Computed values

Nb on Hf's site in amorphous Hf41Si11N48 (mean over sites) was studied in DFT-r2SCAN (remark: not checked against measurements; a learned potential made the glass; the electronic state varies in some hops; sites were chosen for an easy hop of the host's atom), where its vacancy-mediated migration barrier into an adjacent Hf vacancy equals 1.67 eV and its relative activation energy for vacancy hopping vs Hf (barrier difference less binding) equals 0.17 eV.